Computed values

Formula; Symmetry; Case; Functional; Average B–N bond length (3 bonds) for the defect B atom closer to its nearest N [angstrom]; avg. B–N separation (3 N neighbours, B of the defect more distant from its closest N) [angstrom]
wurtzite AlN; P63mc; B on Al's site next to B on Al's site, charge +1, C1 symmetry; PBEsol at r2SCAN's lattice; 1.524; 1.622